Computed values

- orthorhombic intermetallic Ti4Mn3Rh in Pmmm, No. 47: DFT (r2SCAN) states at the Fermi level per eV per atom of its element (Ti 3d) 0.37, states at the Fermi level per eV per atom of its element (Mn 3d) 0.78, states at the Fermi level per eV per atom of its element (Rh 4d) 0.18
- tetragonal intermetallic Zr2NbIr9 in P4/mmm, No. 123: DFT (r2SCAN) states at the Fermi level per eV per atom of its element (Zr 4d) 0.19, states at the Fermi level per eV per atom of its element (Nb 4d) 0.23, states at the Fermi level per eV per atom of its element (Ir 5d) 0.50
- orthorhombic intermetallic HfCo6Ga6 in Immm, No. 71: DFT (r2SCAN) states at the Fermi level per eV per atom of its element (Hf 5d) 0.32, states at the Fermi level per eV per atom of its element (Co 3d) 0.37, states at the Fermi level per eV per atom of its element (Ga 4s) 0.011, states at the Fermi level per eV per atom of its element (Ga 4p) 0.077
- orthorhombic intermetallic Dy5Bi3 in Pnma, No. 62: r2SCAN+rVV10 states at the Fermi level per eV per atom of its element (Dy 5d) 0.94, states at the Fermi level per eV per atom of its element (Bi 6s) 0.007, states at the Fermi level per eV per atom of its element (Bi 6p) 0.097